Calculated properties

* Cl_Si in IrSi(011) (Si-terminated, top-plane site), unit cell with b < a < c, Cl leaves the site during geometry optimization: RPBE on rescaled rev-vdW-DF2 geometries (remark: the same calculation in rev-vdW-DF2 missed its lab check on pure metals) E_sub (Cl from HCl(g) − ½H2(g), Si to Si(s)) 1.67 eV
* Mo in place of one Si atom 5.4 Å below the Si-terminated C49-TiSi2(021) surface, axes a < c < b: r2SCAN+rVV10 on rescaled rev-vdW-DF2 geometries (remark: the same calculation in rev-vdW-DF2 missed its lab check on pure metals; the real surface would probably be partly covered by its own adatoms) substitutional formation energy E_form (Mo supplied by solid molybdenum, Si removed to solid silicon) 1.49 eV
* Zn in place of one Si atom in the top plane of the Ru/Si-terminated CsCl-type RuSi(110) surface: r2SCAN+rVV10 on rescaled rev-vdW-DF2 geometries (remark: the same calculation in rev-vdW-DF2 missed its lab check on pure metals) substitutional formation energy E_form (Zn supplied by solid zinc, Si removed to solid silicon) 0.57 eV, ΔE_seg (this site minus the equivalent site at 4.2 Å depth) -0.11 eV
* Sn in place of one Co atom 0.7 Å below the Si-terminated CoSi2(111) surface, Sn relaxes off the site: RPBE on rescaled rev-vdW-DF2 geometries (remark: the same calculation in rev-vdW-DF2 missed its lab check on pure metals; the thin clean slab is slightly more stable with its upper planes slid) substitution energy (Sn taken from solid α-Sn, Co returned to ferromagnetic solid Co) 1.27 eV
* Mo occupying a single Al vacancy 2.7 Å below the γ-TiAl(110) surface with Al termination, planes indexed using the cell with four atoms: rev-vdW-DF2 (remark: this method missed its lab check on pure metals) substitutional formation energy E_form (Mo supplied by solid molybdenum, Al removed to solid aluminum) 0.80 eV, ΔE_seg (this site minus the equivalent site at 5.5 Å depth) 0.10 eV
* Cu substituting for one Si atom at a depth of 4.4 Å in Si-terminated tetragonal WSi2(112): BEEF-vdW on rescaled rev-vdW-DF2 geometries (remark: the same calculation in rev-vdW-DF2 missed its lab check on pure metals) substitutional formation energy E_form (Cu supplied by solid copper, Si removed to solid silicon) 1.60 eV
* substitutional Pd atom in the top layer of Ir(111): rev-vdW-DF2 (remark: this method missed its lab check on pure metals) substitutional formation energy E_form (Pd supplied by solid palladium, Ir removed to solid iridium) -0.19 eV, ΔE_seg (this site minus the equivalent site at 4.4 Å depth) -0.58 eV
* substitutional Ag atom in the top layer of Ru(0001): BEEF-vdW on rescaled rev-vdW-DF2 geometries (remark: the same calculation in rev-vdW-DF2 missed its lab check on pure metals) substitutional formation energy E_form (Ag supplied by solid silver, Ru removed to solid ruthenium) 0.14 eV, ΔE_seg (this site minus the equivalent site at 4.2 Å depth) -1.63 eV